DFT results

At the hybrid DFT (HSE06) level, the H-Si pair (H_i–Si_Ga) in zinc-blende GaP (F-43m, cubic) (charge-state-specific ground-state geometry) (remark: the pair may not be bound; not checked against measurements) shows a transition level above the valence band top at a hydrostatic volume change of -1.5% (+2/0) of 0.557 eV, a transition level above the valence band top at a hydrostatic volume change of +1.5% (+2/0) of 0.654 eV, a transition level above the valence band top at -2% biaxial strain in the (001) plane in the most favourable orientation (+2/0) of 0.469 eV, a transition level above the valence band top at +2% biaxial strain in the (001) plane in the most favourable orientation (+2/0) of 0.566 eV, a transition level above the valence band top at -1% strain under uniaxial stress along [110] in the most favourable orientation (+2/0) of 0.531 eV and a transition level above the valence band top at +1% strain under uniaxial stress along [110] in the most favourable orientation (+2/0) of 0.604 eV. According to hybrid DFT (HSE06), the vacancy-W pair (V_O–W_Hf) in m-HfO2 (charge-state-specific ground-state geometry) (remark: the supercell may bias an open shell's anisotropy; its two charges lie on unlike sites or axes; not checked against measurements) has a transition level above the valence band top at a hydrostatic volume change of -1.5% (0/-1) of 4.729 eV, a transition level above the valence band top at a hydrostatic volume change of +1.5% (0/-1) of 4.578 eV, a transition level above the valence band top at -2% biaxial strain in the (001) plane (0/-1) of 4.838 eV, a transition level above the valence band top at +2% biaxial strain in the (001) plane (0/-1) of 4.546 eV, a transition level above the valence band top at -1% strain under uniaxial stress along [100] (0/-1) of 4.720 eV and a transition level above the valence band top at +1% strain under uniaxial stress along [100] (0/-1) of 4.571 eV. According to hybrid DFT (HSE06), the vacancy-F pair (V_Ge–F_O) in α-quartz GeO2 (P3_121, trigonal) (charge-state-specific ground-state geometry) (remark: the supercell may bias an open shell's anisotropy; its two charges lie on unlike sites or axes; not checked against measurements) has a transition level above the valence band top at a hydrostatic volume change of -1.5% (0/-1) of 2.999 eV, a transition level above the valence band top at a hydrostatic volume change of +1.5% (0/-1) of 3.014 eV, a transition level above the valence band top at +2% biaxial strain in the (001) plane (0/-1) of 3.020 eV, a transition level above the valence band top at -1% strain under uniaxial stress along [100] in the most favourable orientation (0/-1) of 3.014 eV and a transition level above the valence band top at +1% strain under uniaxial stress along [100] in the most favourable orientation (0/-1) of 3.002 eV. According to hybrid DFT (HSE06), Ga on Zn's site next to a vacancy of In in InGaZnO4 (P2/m) (with its cations ordered, in its lowest form at each charge) (remark: the supercell may bias an open shell's anisotropy; not checked against measurements) has a transition level above the valence band top at a hydrostatic volume change of -1.5% (-1/-2) of 1.271 eV, a transition level above the valence band top at a hydrostatic volume change of +1.5% (-1/-2) of 1.304 eV, a transition level above the valence band top at -2% biaxial strain in the (001) plane (-1/-2) of 1.353 eV, a transition level above the valence band top at +2% biaxial strain in the (001) plane (-1/-2) of 1.216 eV, a transition level above the valence band top at -1% strain under uniaxial stress along [100] (-1/-2) of 1.303 eV and a transition level above the valence band top at +1% strain under uniaxial stress along [100] (-1/-2) of 1.270 eV. According to hybrid DFT (HSE06), a Re interstitial (Re_i) in diamond cubic Si (Fd-3m, cubic) (charge-state-specific ground-state geometry) has a transition level above the valence band top at a hydrostatic volume change of -1.5% (0/-1) of 1.064 eV, a transition level above the valence band top at a hydrostatic volume change of +1.5% (0/-1) of 1.099 eV, a transition level above the valence band top at -1% strain under uniaxial stress along [110] (0/-1) of 1.001 eV and a transition level above the valence band top at +1% strain under uniaxial stress along [110] (0/-1) of 1.048 eV. At the hybrid DFT (HSE06) level, a H interstitial (H_i) in hexagonal La2O3 (charge-state-specific ground-state geometry) (remark: not checked against measurements) shows a transition level above the valence band top at a hydrostatic volume change of -1.5% (+1/-1) of 3.317 eV, a transition level above the valence band top at a hydrostatic volume change of +1.5% (+1/-1) of 3.347 eV, a transition level above the valence band top at -2% biaxial strain in the (001) plane (+1/-1) of 3.304 eV, a transition level above the valence band top at +2% biaxial strain in the (001) plane (+1/-1) of 3.269 eV, a transition level above the valence band top at -1% strain under uniaxial stress along [100] in the most favourable orientation (+1/-1) of 3.306 eV and a transition level above the valence band top at +1% strain under uniaxial stress along [100] in the most favourable orientation (+1/-1) of 3.333 eV. According to hybrid DFT (HSE06), F on N's site next to P on N's site in wurtzite GaN (P63mc) (in its lowest form at each charge) (remark: its two charges lie on unlike sites or axes; not checked against measurements) has a transition level above the valence band top at a hydrostatic volume change of -1.5% (+2/0) of 2.280 eV, a transition level above the valence band top at a hydrostatic volume change of +1.5% (+2/0) of 2.298 eV, a transition level above the valence band top at -2% biaxial strain in the (001) plane (+2/0) of 2.092 eV, a transition level above the valence band top at +2% biaxial strain in the (001) plane (+2/0) of 2.319 eV, a transition level above the valence band top at -1% strain under uniaxial stress along [100] in the most favourable orientation (+2/0) of 2.174 eV and a transition level above the valence band top at +1% strain under uniaxial stress along [100] in the most favourable orientation (+2/0) of 2.252 eV. At the hybrid DFT (HSE06) level, a Ru interstitial (Ru_i) in zinc-blende GaAs (F-43m, cubic) (charge-state-specific ground-state geometry) shows a transition level above the valence band top at a hydrostatic volume change of -1.5% (+2/+1) of 0.240 eV, a transition level above the valence band top at a hydrostatic volume change of +1.5% (+2/+1) of 0.235 eV, a transition level above the valence band top at -2% biaxial strain in the (001) plane in the most favourable orientation (+2/+1) of 0.008 eV, a transition level above the valence band top at +2% biaxial strain in the (001) plane in the most favourable orientation (+2/+1) of 0.008 eV, a transition level above the valence band top at -1% strain under uniaxial stress along [110] in the most favourable orientation (+2/+1) of 0.144 eV and a transition level above the valence band top at +1% strain under uniaxial stress along [110] in the most favourable orientation (+2/+1) of 0.183 eV. At the hybrid DFT (HSE06) level, In-site As (As_In) in cubic InP (F-43m, cubic) (charge-state-specific ground-state geometry) shows a transition level above the valence band top at a hydrostatic volume change of -1.5% (+1/0) of 0.927 eV, a transition level above the valence band top at a hydrostatic volume change of +1.5% (+1/0) of 0.882 eV, a transition level above the valence band top at -2% biaxial strain in the (001) plane (+1/0) of 0.850 eV, a transition level above the valence band top at +2% biaxial strain in the (001) plane (+1/0) of 0.744 eV, a transition level above the valence band top at -1% strain under uniaxial stress along [110] (+1/0) of 0.855 eV and a transition level above the valence band top at +1% strain under uniaxial stress along [110] (+1/0) of 0.859 eV. At the hybrid DFT (HSE06) level, Al-site Ir (Ir_Al) in wurtzite AlN (charge-state-specific ground-state geometry) (remark: not checked against measurements) shows a transition level above the valence band top at a hydrostatic volume change of -1.5% (+2/+1) of 1.568 eV, a transition level above the valence band top at a hydrostatic volume change of +1.5% (+2/+1) of 1.576 eV, a transition level above the valence band top at -2% biaxial strain in the (001) plane (+2/+1) of 1.797 eV, a transition level above the valence band top at +2% biaxial strain in the (001) plane (+2/+1) of 1.351 eV, a transition level above the valence band top at -1% strain under uniaxial stress along [100] in the most favourable orientation (+2/+1) of 1.573 eV and a transition level above the valence band top at +1% strain under uniaxial stress along [100] in the most favourable orientation (+2/+1) of 1.493 eV. At the hybrid DFT (HSE06) level, the O-C pair (O_i–C_Si) in α-quartz SiO2 (charge-state-specific ground-state geometry) (remark: the supercell may bias an open shell's anisotropy; not checked against measurements) shows a transition level above the valence band top at a hydrostatic volume change of -1.5% (+1/0) of 1.752 eV, a transition level above the valence band top at a hydrostatic volume change of +1.5% (+1/0) of 1.754 eV, a transition level above the valence band top at -2% biaxial strain in the (001) plane (+1/0) of 1.707 eV, a transition level above the valence band top at -1% strain under uniaxial stress along [100] in the most favourable orientation (+1/0) of 1.762 eV and a transition level above the valence band top at +1% strain under uniaxial stress along [100] in the most favourable orientation (+1/0) of 1.748 eV. According to hybrid DFT (HSE06), a vacancy of O in HfSiO4 (I41/amd) (in its lowest form at each charge) (remark: not checked against measurements) has a transition level above the valence band top at a hydrostatic volume change of -1.5% (+2/0) of 3.301 eV, a transition level above the valence band top at a hydrostatic volume change of +1.5% (+2/0) of 3.422 eV, a transition level above the valence band top at -2% biaxial strain in the (001) plane (+2/0) of 3.263 eV, a transition level above the valence band top at +2% biaxial strain in the (001) plane (+2/0) of 3.439 eV, a transition level above the valence band top at -1% strain under uniaxial stress along [100] in the most favourable orientation (+2/0) of 3.379 eV and a transition level above the valence band top at +1% strain under uniaxial stress along [100] in the most favourable orientation (+2/0) of 3.429 eV. According to hybrid DFT (HSE06), O-site N (N_O) in cubic In2O3 (charge-state-specific ground-state geometry) (remark: the supercell may bias an open shell's anisotropy; not checked against measurements) has a transition level above the valence band top at a hydrostatic volume change of -1.5% (0/-1) of 1.941 eV, a transition level above the valence band top at a hydrostatic volume change of +1.5% (0/-1) of 1.912 eV, a transition level above the valence band top at -2% biaxial strain in the (001) plane in the most favourable orientation (0/-1) of 1.964 eV, a transition level above the valence band top at +2% biaxial strain in the (001) plane in the most favourable orientation (0/-1) of 1.918 eV, a transition level above the valence band top at -1% strain under uniaxial stress along [110] in the most favourable orientation (0/-1) of 1.933 eV and a transition level above the valence band top at +1% strain under uniaxial stress along [110] in the most favourable orientation (0/-1) of 1.938 eV. According to hybrid DFT (HSE06), a missing B atom (V_B) in cubic BAs (charge-state-specific ground-state geometry) (remark: the spin is unsure; not checked against measurements) has a transition level above the valence band top at a hydrostatic volume change of -1.5% (0/-1) of 0.718 eV, a transition level above the valence band top at a hydrostatic volume change of +1.5% (0/-1) of 0.754 eV, a transition level above the valence band top at -2% biaxial strain in the (001) plane in the most favourable orientation (0/-1) of 0.385 eV, a transition level above the valence band top at +2% biaxial strain in the (001) plane in the most favourable orientation (0/-1) of 0.499 eV, a transition level above the valence band top at -1% strain under uniaxial stress along [110] in the most favourable orientation (0/-1) of 0.608 eV and a transition level above the valence band top at +1% strain under uniaxial stress along [110] in the most favourable orientation (0/-1) of 0.660 eV. According to hybrid DFT (HSE06), Sn-site In (In_Sn) in rutile SnO2 (P4_2/mnm, tetragonal) (charge-state-specific ground-state geometry) (remark: the supercell may bias an open shell's anisotropy; not checked against measurements) has a transition level above the valence band top at a hydrostatic volume change of -1.5% (0/-1) of 0.515 eV, a transition level above the valence band top at a hydrostatic volume change of +1.5% (0/-1) of 0.544 eV, a transition level above the valence band top at -2% biaxial strain in the (001) plane (0/-1) of 0.516 eV, a transition level above the valence band top at +2% biaxial strain in the (001) plane (0/-1) of 0.557 eV, a transition level above the valence band top at -1% strain under uniaxial stress along [100] (0/-1) of 0.531 eV and a transition level above the valence band top at +1% strain under uniaxial stress along [100] (0/-1) of 0.534 eV. At the hybrid DFT (HSE06) level, the vacancy-Si pair (V_O–Si_Hf) in monoclinic HfZrO4 (Pc, monoclinic) (ordered alloy, lowest-energy configuration for each charge state) (remark: its two charges lie on unlike sites or axes; not checked against measurements) shows a transition level above the valence band top at a hydrostatic volume change of -1.5% (+2/0) of 4.247 eV, a transition level above the valence band top at a hydrostatic volume change of +1.5% (+2/0) of 4.096 eV, a transition level above the valence band top at -2% biaxial strain in the (001) plane (+2/0) of 4.290 eV, a transition level above the valence band top at +2% biaxial strain in the (001) plane (+2/0) of 4.113 eV, a transition level above the valence band top at -1% strain under uniaxial stress along [100] (+2/0) of 4.169 eV and a transition level above the valence band top at +1% strain under uniaxial stress along [100] (+2/0) of 4.168 eV. At the hybrid DFT (HSE06) level, an Al interstitial (Al_i) in alpha-Al2O3 (charge-state-specific ground-state geometry) (remark: not checked against measurements) shows a transition level above the valence band top at a hydrostatic volume change of -1.5% (+3/+1) of 6.656 eV, a transition level above the valence band top at a hydrostatic volume change of +1.5% (+3/+1) of 6.453 eV, a transition level above the valence band top at -2% biaxial strain in the (001) plane (+3/+1) of 6.824 eV, a transition level above the valence band top at +2% biaxial strain in the (001) plane (+3/+1) of 6.057 eV, a transition level above the valence band top at -1% strain under uniaxial stress along [100] (+3/+1) of 6.597 eV and a transition level above the valence band top at +1% strain under uniaxial stress along [100] (+3/+1) of 6.461 eV. According to hybrid DFT (HSE06), P on S's site in zinc-blende ZnS (F-43m) (in its lowest form at each charge) (remark: not checked against measurements) has a transition level above the valence band top at a hydrostatic volume change of -1.5% (+1/0) of 0.549 eV, a transition level above the valence band top at a hydrostatic volume change of +1.5% (+1/0) of 0.761 eV, a transition level above the valence band top at -2% biaxial strain in the (001) plane in the most favourable orientation (+1/0) of 0.613 eV, a transition level above the valence band top at +2% biaxial strain in the (001) plane in the most favourable orientation (+1/0) of 0.714 eV, a transition level above the valence band top at -1% strain under uniaxial stress along [110] in the most favourable orientation (+1/0) of 0.633 eV and a transition level above the valence band top at +1% strain under uniaxial stress along [110] in the most favourable orientation (+1/0) of 0.670 eV. According to hybrid DFT (HSE06), a H interstitial (H_i) in β-Si3N4 (charge-state-specific ground-state geometry) (remark: not checked against measurements) has a transition level above the valence band top at a hydrostatic volume change of -1.5% (+1/-1) of 3.356 eV, a transition level above the valence band top at a hydrostatic volume change of +1.5% (+1/-1) of 3.304 eV, a transition level above the valence band top at -2% biaxial strain in the (001) plane (+1/-1) of 3.402 eV, a transition level above the valence band top at +2% biaxial strain in the (001) plane (+1/-1) of 3.245 eV, a transition level above the valence band top at -1% strain under uniaxial stress along [100] in the most favourable orientation (+1/-1) of 3.325 eV and a transition level above the valence band top at +1% strain under uniaxial stress along [100] in the most favourable orientation (+1/-1) of 3.289 eV. At the hybrid DFT (HSE06) level, substitutional N (N_Ge) in diamond-cubic Ge (Fd-3m, cubic) (charge-state-specific ground-state geometry) shows a transition level above the valence band top at a hydrostatic volume change of -1.5% (+1/0) of 0.249 eV, a transition level above the valence band top at a hydrostatic volume change of +1.5% (+1/0) of 0.223 eV, a transition level above the valence band top at -2% biaxial strain in the (001) plane in the most favourable orientation (+1/0) of 0.148 eV, a transition level above the valence band top at +2% biaxial strain in the (001) plane in the most favourable orientation (+1/0) of 0.029 eV, a transition level above the valence band top at -1% strain under uniaxial stress along [110] in the most favourable orientation (+1/0) of 0.171 eV and a transition level above the valence band top at +1% strain under uniaxial stress along [110] in the most favourable orientation (+1/0) of 0.183 eV. At the hybrid DFT (HSE06) level, a missing N atom (V_N) in sinoite (Si2N2O) (charge-state-specific ground-state geometry) (remark: the same atoms are lower as another defect; the supercell may bias an open shell's anisotropy; not checked against measurements) shows a transition level above the valence band top at a hydrostatic volume change of -1.5% (+1/0) of 3.044 eV, a transition level above the valence band top at a hydrostatic volume change of +1.5% (+1/0) of 2.939 eV, a transition level above the valence band top at +2% biaxial strain in the (001) plane (+1/0) of 2.728 eV, a transition level above the valence band top at -1% strain under uniaxial stress along [100] (+1/0) of 3.018 eV and a transition level above the valence band top at +1% strain under uniaxial stress along [100] (+1/0) of 2.950 eV. At the hybrid DFT (HSE06) level, the Si-B pair (Si_C–B_C) in cubic C (Fd-3m, cubic) (charge-state-specific ground-state geometry) shows a transition level above the valence band top at a hydrostatic volume change of -1.5% (+1/0) of 0.327 eV, a transition level above the valence band top at a hydrostatic volume change of +1.5% (+1/0) of 0.296 eV, a transition level above the valence band top at -2% biaxial strain in the (001) plane in the most favourable orientation (+1/0) of 0.248 eV, a transition level above the valence band top at +2% biaxial strain in the (001) plane in the most favourable orientation (+1/0) of 0.059 eV, a transition level above the valence band top at -1% strain under uniaxial stress along [110] in the most favourable orientation (+1/0) of 0.303 eV and a transition level above the valence band top at +1% strain under uniaxial stress along [110] in the most favourable orientation (+1/0) of 0.261 eV. According to hybrid DFT (HSE06), Ga-site Os (Os_Ga) in monoclinic Ga2O3 (charge-state-specific ground-state geometry) (remark: the supercell may bias an open shell's anisotropy; not checked against measurements) has a transition level above the valence band top at a hydrostatic volume change of -1.5% (+2/+1) of 1.865 eV, a transition level above the valence band top at a hydrostatic volume change of +1.5% (+2/+1) of 1.888 eV, a transition level above the valence band top at -2% biaxial strain in the (001) plane (+2/+1) of 1.906 eV, a transition level above the valence band top at +2% biaxial strain in the (001) plane (+2/+1) of 1.760 eV, a transition level above the valence band top at -1% strain under uniaxial stress along [100] (+2/+1) of 1.879 eV and a transition level above the valence band top at +1% strain under uniaxial stress along [100] (+2/+1) of 1.871 eV. According to hybrid DFT (HSE06), Pb on Mg's site in MgO (Fm-3m) (in its lowest form at each charge) (remark: the supercell may bias an open shell's anisotropy; not checked against measurements) has a transition level above the valence band top at a hydrostatic volume change of -1.5% (+2/+1) of 3.011 eV, a transition level above the valence band top at a hydrostatic volume change of +1.5% (+2/+1) of 2.926 eV, a transition level above the valence band top at -2% biaxial strain in the (001) plane (+2/+1) of 3.008 eV, a transition level above the valence band top at +2% biaxial strain in the (001) plane (+2/+1) of 2.881 eV, a transition level above the valence band top at -1% strain under uniaxial stress along [110] (+2/+1) of 2.953 eV and a transition level above the valence band top at +1% strain under uniaxial stress along [110] (+2/+1) of 2.904 eV.